First-principles data

formula, space group, system, functional, surface energy γ [J m⁻²]
ZrMn6GaSn5(0001) surface, P-6m2, half a plane of Sn termination above Sn, r2SCAN meta-GGA, 0.85
inverse spinel MgFe2O4(011) surface, Imma, half a plane of Mg termination above Fe, r2SCAN+U, 1.89